First-principles data

## Ta4VSi3 [I4/mcm]
DFT (r2SCAN) results
mean Ta Bader volume: 14.9 Å³
mean V Bader volume: 10.8 Å³
mean Si Bader volume: 16.8 Å³

## La2CuGa3 [P-6m2]
DFT (r2SCAN) results
heat of formation: -0.64 eV per atom

## ScMgCo [I4mm]
DFT (r2SCAN) results
mean Sc Bader volume: 13.3 Å³
mean Mg Bader volume: 10.2 Å³
mean Co Bader volume: 30.5 Å³

## Na2CaHfO4 [P2/m]
r²SCAN shifted to the HSE06 gap results
refractive index in the long-wavelength limit: 1.81
high-frequency dielectric constant ε_∞: 3.27
index of refraction n for 589 nm light: 1.84
long-wavelength birefringence: 0.107
optical anisotropy Δn (589 nm): 0.115
Abbe number V_d: 42

## Mg2Ru3Ga5 [C2/c]
DFT (r2SCAN) results
nearest-neighbour Ru–Ga distance: 2.47 Å
nearest-neighbour Mg–Ga distance: 2.71 Å

## K3Nd(PO4)2 [P21/m]
DFT (r2SCAN) results
mean Bader charge on potassium atoms: 0.87 e
mean Bader charge on neodymium atoms: 2.33 e
mean Bader charge on phosphorus atoms: 3.85 e
mean Bader charge on oxygen atoms: -1.58 e

## NiSnTeO6 [P-31c]
r²SCAN+U results
energy separation to the next valence band of the same spin: 0.00 eV

## Y3Mg3CuAuAl [P-6]
DFT (r2SCAN) results
real part of the dielectric function at 633 nm: -9.3
imaginary relative permittivity (2nk) at 633 nm: 19

## BaRhO3 [P63/mmc]
DFT (r2SCAN) results
bare conduction-electron plasma energy E_p: 2.32 eV
unscreened plasma energy (minimum over polarisation directions): 0.71 eV
lowest plasmon excitation energy: 1.48 eV
extent of the optically clear region above the plasmon energy: 1.66 eV
solar energy absorption of an opaque layer: 76 %
visible light transmittance of a 10 nm film: 83 %

## C10H11ClN2O2S [P-1]
r²SCAN+rVV10 results
electron effective mass along an axis tilted 6 degrees from [1−1−1]: 6.2 m_e
electron effective mass along an axis tilted 24 degrees from [101]: 17 m_e
electron effective mass along an axis tilted 28 degrees from [11−1]: 35 m_e

## Cu2BrCl3 [C2/m]
r²SCAN+U+rVV10 results
mean Cu Bader volume: 11.2 Å³
mean Br Bader volume: 29.6 Å³
mean Cl Bader volume: 26.7 Å³

## Na2GeTeO6 [P-31c]
DFT (r2SCAN) results
C11: 245 GPa
C12: 103 GPa
C13: 30.8 GPa
C33: 117 GPa
C44: 29.3 GPa
C15: 8.3 GPa